At the r²SCAN+rVV10 level, Fm-3m Ag(110) on Pnma Sb2Se3(100) shows a shortest interatomic distance across the interface of 2.64 angstrom and an interface dipole (ID) of -0.16 eV.

At the r²SCAN+rVV10 level, V₂O₅(001) deposited on GeSb₂Te₄(0001) shows an ideal work of separation (W_sep) of 0.36 J m-2, a shortest interatomic distance across the interface of 2.91 angstrom and an interface dipole (ID) of 2.50 eV.